Calculated properties

| compound | symmetry | case | theory | remark | result |
|---|---|---|---|---|---|
| pristine Ru(0001) compared to a-SiO$_{2}$ with a surface OH density of 4.1 per nm² | - | initial uptake of tricarbonyl(trimethylenemethane)ruthenium after the inhibitor butylamine (100 Pa; a layer with a one-molecule gap in each cell wherever it stays), precursor at 10 Pa | transition-state theory on r²SCAN+rVV10 (no better than guessing on published processes) | this method missed its lab check on sticking probabilities; first steps on ideal surfaces, not a film's selectivity; one patch of a glass that a learned potential made; the limits are for a further step that takes 1 s or no time; the reference surface relaxed to a lower form; the slab has a lower form; this approach missed its lab check on selectivity; uptake on Ru(0001) may be too high | lower bound on log10 of the ratio of uptake rates, Ru(0001) to SiO$_{2}$, at 250 °C 7.3; lower bound on log10 of the ratio of uptake rates, Ru(0001) to SiO$_{2}$, at 350 °C 7.0; upper bound of log_10(r_Ru(0001)/r_SiO$_{2}$), r = uptake rate, at 250 °C 8.8; upper bound of log_10(r_Ru(0001)/r_SiO$_{2}$), r = uptake rate, at 350 °C 10.3 |
| hydrogenated amorphous silicon nitride (SiN:H) with 20% H (modelled as Si44N62H26) | - | reaction Si-N + NH3 → Si-NH2 + H-N of one molecule with one Si-N bond, lowest found in a search over such bonds | r²SCAN+rVV10 | this method missed its lab check on reaction energies; the glass is a bond-switching model; includes a lasting rearrangement of the glass | E(product) − E(empty glass) − E(free molecule) -1.04 eV |
| bare Mo(110) | - | reaction C4H9S* → C4H9* + S* at a full inhibitor layer of butanethiol (bound by BuSH → C4H9S* + ½ H2; 5.9 per nm²), 1.54 nm² cell | RPBE//r²SCAN+rVV10 | r2SCAN+rVV10 missed its lab check on layers' densities and losses; a structure isn't fully relaxed | activation barrier 1.02 eV |
| a shorted capacitor of tetragonal (P4mm) BaTiO3 (001) between Ir(001) electrodes | - | 17 cation planes thick, ending in TiO2, fcc Ir strained to fit the film, abrupt single-domain model, at the interface that the polarization points away from | r²SCAN+rVV10 | not checked against measurements | vertical distance between the outermost film cations and the electrode's surface plane 2.05 Å; interface-plane rumpling on the electrode side 0.00 Å; net Bader charge on the half of the electrode adjacent to the interface 0.81 e/nm²; mean Bader charge on the outermost oxygen atoms of the film -1.14 e; maximum height of the film's O atoms above its outermost cation plane 0.01 Å |
| alpha-arsenic(III) telluride | C2/m | Ta interstitial defect (Ta$_{\mathrm{i}}$) | r²SCAN+rVV10 | this charge state isn't settled | minimum Ta–Te interatomic distance in charge state +5 2.62 Å; minimum Ta–Te interatomic distance in charge state +3 2.58 Å; minimum Ta–As interatomic distance in charge state +1 2.65 Å |
| indium gallium oxide (amorphous, 2 In per 1 Ga) | - | nearest metal to an H on metal at an O vacancy holding one H (charge +1) | HSE06 ΔSCF on r²SCAN geometries | not checked against measurements; a learned potential made the glass; some sites include a lasting rearrangement of the glass | In 3d XPS BE shift variability between sites where the probed atom is In (1 SD, n = 4) 0.33 eV |
| unsupported (010) thin film of brookite-phase TiO$_{2}$ with 3 cation layers | - | indexed on a 9.2 × 5.4 × 5.1 Å cell, bare | r²SCAN+rVV10 | not checked against measurements | effective coordination number in cation layer 1 from the surface, averaged over both faces 4.4; effective coordination number in cation layer 2 from the surface, averaged over both faces 5.4 |
| gas-phase reaction Co(iPr-amd)2 → CoH(iPr-amd) + CH3CH(CH3)NC(CH3)NC(CH3)CH3 | - | iPr-amd: N,N'-diisopropylacetamidinate | transition-state theory on r²SCAN-D4//PBE0-D3(BJ) with Lindemann falloff | the same calculation in ωB97M-V missed its lab check on main-group rates; the saddle lies below the separated products | log10(k$_{uni}$/s⁻¹) at 300 °C, 100 Pa N$_{2}$ buffer gas -0.9 |
| Si dangling bond (two Si and one O back bonds) near the interface of La-doped HfO$_{2}$/SiO$_{2}$/Si(001) | - | 0.4 Å into the Si from interface 4, the lower (001) face of Si against SiO2, total charge 0, reaction: Si• + H2 → Si-H + H | r²SCAN + harmonic transition-state theory | one path at one site in one model; the released atom ends up bonded, not free; only H's modes are counted; no tunnelling; the same calculation in HSE06 missed its lab check | forward kinetic isotope effect, k$_{H}$/k$_{D}$, at 125 °C 4.4; forward kinetic isotope effect, k$_{H}$/k$_{D}$, at 400 °C 2.8; reverse-rate isotope ratio, H over D, at T = 125 °C 4.7; reverse-rate isotope ratio, H over D, at T = 400 °C 2.4 |
| monoclinic (P21/c) HfO2 with Gd on 6.25% of the cation sites and compensating vacancies on 1.56% of the O sites | - | clamped to the polar phase's (001) plane at +2% biaxial strain, in its own lowest orientation, one quasi-random Hf30Gd2O63 cell | PBEsol | not checked against measurements | min(a$_{pc}$, b$_{pc}$, c$_{pc}$) 5.137 Å; pseudocubic lattice parameter b$_{pc}$, with a$_{pc}$ ≤ b$_{pc}$ ≤ c$_{pc}$ 5.151 Å; largest of the three pseudocubic cell lengths 5.352 Å |
| cobalt disilicide (CoSi$_{2}$) | Fm$\bar{3}$m | substitutional Mg impurity at the Co site (Mg$_{\mathrm{Co}}$) | RPBE + defect scattering theory | not checked against measurements | specific residual resistivity (dilute limit) 11.9 μΩ cm per at.% |
| Al adatom on Al/Mo-terminated A15 Mo3Al(100) | - | ideal cut, lowest-energy termination | RPBE + transition-state theory with r²SCAN vibrations | the same calculation in r2SCAN missed its lab check on pure metals' adatoms; this ideal face wouldn't be stable in equilibrium | log10 D$_{fast}$ (defect diffusivity in cm²/s along the faster of two orthogonal surface axes, 300 °C) -10.8 |
| the reactant complex of the gas-phase protolysis MoH2Cp2 + HCOOH → MoH2(HCOO)Cp + CpH | - | singlet | r²SCAN-D4//ωB97X-D3(BJ) | not checked against measurements | enthalpy change from the free reactants at 298 K -39.4 kJ mol⁻¹ |
| gas-phase reaction InBr3(PMe3) → InBr3 + PMe3 | - | - | a collision-limit estimate on PBE0-D3(BJ) | not checked against measurements | maximum possible log10 k∞ at 200 °C, k∞ in s⁻¹ 2.1; maximum possible log10 k∞ at 300 °C, k∞ in s⁻¹ 4.9; maximum possible log10 k∞ at 400 °C, k∞ in s⁻¹ 6.9 |
| hydroxylated monoclinic HfO$_{2}$ ($\bar{1}$11) facet with 2.3 terminal OH and 2.3 μ-OH groups per nm² | - | C atom (in C13H17Hf; bonded to 3 C and Hf; one of 2 alike) of the adsorbed product of the step O-H* + Hf(MeCp)2Me(OMe) → O-Hf(MeCp)2Me* + MeOH, coverage 0.76 per nm² | r²SCAN+rVV10 | the product may have lower forms | lower end of the C–C bond-length range 1.41 Å; length of the longest carbon–carbon bond 1.49 Å; d(C–Hf) 2.61 Å; perpendicular height above the outermost heavy atom of the adsorbate-free substrate 2.1 Å |
| clean Cu(111) | - | reaction [C5HF6O2]* + Ru(tmm)(CO)3 → [C5HF6O2]Ru(tmm)(CO)2* + CO (Ru(tmm)(CO)3 = tricarbonyl(trimethylenemethane)ruthenium) at a full inhibitor layer of hexafluoroacetylacetone (enol) (bound by Hhfac → C5HO2F6* + ½ H2; 2.7 per nm²), 1.48 nm² cell | r²SCAN+rVV10 | not checked against measurements; the separated products may be too high | overall reaction energy, separated reactants to separated products 1.76 eV |
| the gas-phase reaction [ZnMe(OEt)]2 → 2 ZnMe(OEt) | - | - | PBE0-D3(BJ) | not checked against measurements | Δ$_{diss}$H(298 K) 147.9 kJ mol⁻¹; reaction entropy at 298 K and 1 bar 186 J/(mol K) |
| interstitial H near Si$_{3}$N$_{4}$ on polar Al$_{0.25}$Ga$_{0.75}$N faces | - | 1.4 Å into the amorphous Si3N4 from interface 1, the metal face, (0001), of Al0.25Ga0.75N against Si3N4, bonded to 1 N at charge +1, bonded to 1 Si at charge -1 | HISS | one site in one model; a metastable level in HSE06; the defect moves or rebonds away from this site; the H stays a proton, with its electrons on the stack's own atoms; the same calculation in HSE06 missed its lab check | trap energy E$_{T}$ − E$_{V}$ for the 0/-1 transition, with respect to the Al$_{0.25}$Ga$_{0.75}$N valence band 2.68 eV |
| single K atom on unsupported 1H-phase MoTe$_{2}$ monolayer with one substitutional O at an upper-face Te site | - | where it lands from above, in a periodic sheet of 63 atoms | r²SCAN+rVV10 | - | E$_{HOMO}$ vs. vacuum level on the side with the atom -3.81 eV; lowest unoccupied eigenvalue aligned to the electrostatic vacuum potential on the atom's side -3.44 eV |
| one Mg atom on free-standing monolayer 1T-ZrS2 with one S vacancy in the upper face | - | where it lands from above | r²SCAN+rVV10 | this method missed its lab check | out-of-plane position relative to the sheet centre plane 2.15 Å |
| gaseous GeF3I | - | name: trifluoroiodogermane | B2GP-PLYP-D3(BJ)//ωB97X-D3(BJ) | not checked against measurements | adiabatic IE 10.59 eV; adiabatic electron affinity 2.00 eV |
| gas-phase DEA reaction HNiPr$_{2}$ + e⁻ → (CH$_{3}$)$_{2}$CHNHC(CH$_{3}$)$_{2}$ + H⁻ | - | parent molecule: diisopropylamine | B2GP-PLYP-D3(BJ)//ωB97X-D3(BJ) | not checked against measurements | 0 K thermochemical limit for the reaction 3.19 eV |
| isolated neutral Pd–Pb atom pair | - | lowest electronic state found, classical scattering by the repulsive part of the potential, by centre-of-mass energy | scalar-relativistic MP2 | not checked against measurements | MTCS at 100 eV 5.74 Å²; MTCS at 300 eV 3.79 Å²; MTCS at 1000 eV 2.18 Å² |
| the gas-phase reaction Bi(NEt2)3 → BiH(NEt2)2 + EtN=CHMe | - | - | PBE0-D3(BJ) | not checked against measurements | enthalpy of activation at 298 K (one step) 205.7 kJ mol⁻¹; one-step entropy change on activation at 298 K and 1 bar -5 J/(mol K) |
| an isolated pair of neutral Zn and Re atoms | - | lowest electronic state found, head-on collision, by centre-of-mass energy | scalar-relativistic MP2 | not checked against measurements; lacks spin-orbit coupling, which matters here | minimum internuclear distance at a collision energy of 1 eV 2.296 Å; minimum internuclear distance at a collision energy of 3 eV 1.979 Å; minimum internuclear distance at a collision energy of 10 eV 1.672 Å; minimum internuclear distance at a collision energy of 100 eV 1.109 Å |
| surface step Al(CH$_{3}$)$_{2}$Cl* + TiF$_{4}$* → Al(CH$_{3}$)$_{2}$ClF* + TiF$_{3}$* on the aluminum-terminated (110) face of Al$_{3}$Ti | - | - | harmonic transition-state theory on optB88-vdW//rev-vdW-DF2 | the same calculation in rev-vdW-DF2 missed its lab check on barriers; an adsorbate has partly split; only an estimate, as no saddle converged | log₁₀(k$_{1}$/s⁻¹), forward step, per site with θ = 1 for each adsorbed reactant, T = 200 °C 1.0; log₁₀(k$_{1}$/s⁻¹), forward step, per site with θ = 1 for each adsorbed reactant, T = 300 °C 2.9; log₁₀(k$_{1}$/s⁻¹), forward step, per site with θ = 1 for each adsorbed reactant, T = 400 °C 4.2 |
| reaction cyclo[CH(Si)CHCHCHCH]* → (Cp)* + Si* on Si-terminated TiSi(210) (axes b < c < a) | - | - | optB88-vdW//rev-vdW-DF2 | the same calculation in rev-vdW-DF2 missed its lab check; the saddle has no imaginary mode on a rigid slab; the saddle is mainly another motion than the bond's breaking | energy barrier for the surface reaction from the adsorbed initial state 0.50 eV |
| gallium zinc oxide (amorphous, 2 Ga per 1 Zn) | - | Ga atom (bonded to 5 O; to 4 O without the defect; 2.48 Å from the defect) at interstitial H (charge +1; as a hydroxyl; nearest metals Ga at 2.4 Å, Ga at 2.5 Å, Zn at 2.8 Å, Zn at 2.9 Å and Zn at 3.3 Å) | HSE06 on r²SCAN geometries | such values missed their lab check; a learned potential made the glass; includes a lasting rearrangement of the glass | ⁷¹Ga quadrupole coupling constant (C_Q) -24.5 MHz |
| gaseous BF(NH2)⁻ | - | singlet, anion of: amidofluoroboron | ωB97X-D3(BJ) | - | B-F internuclear distance 1.407 Å; B-N internuclear distance 1.442 Å; F–B–N valence angle 107 deg |
| beta-trisilicon tetranitride | P6$_{3}$/m | substitutional Sn impurity at the Si site (Sn$_{\mathrm{Si}}$), charge -1, spin 1/2, about Cs symmetry, nucleus: Si with 4 N at 1.67 to 1.76 Å, 3.02 Å from the atom with the most spin, mean of 2 alike | PBEsol on HSE06 geometries | this charge is never the stable one | Voronoi atomic spin population ρ 0.008 electrons |
| splitting of surface-bound HI into surface-bound H and I on (112)-oriented, Si-terminated tetragonal MoSi$_{2}$ predosed with oxygen to a surface density of 14.5 atoms/nm² | - | 1.24 nm² cell | optB88-vdW//rev-vdW-DF2 | the same calculation in rev-vdW-DF2 missed its lab check on clean surfaces' barriers; the surface itself rearranges; the layer has a lower arrangement that the search missed; may include a further rebuilding of the surface; the products may have a lower form, or attract | reverse E$_{a}$ relative to isolated adsorbed products 1.83 eV |
| gaseous Ru(Me-amd)(CO)⁻ | - | triplet, anion of: carbonyl(N,N'-dimethylacetamidinato)ruthenium | PBE0-D3(BJ)//ωB97X-D3(BJ) | the singlet is spin-contaminated, so the true gap may differ much | ΔE$_{elec}$(singlet − triplet) 0.19 eV |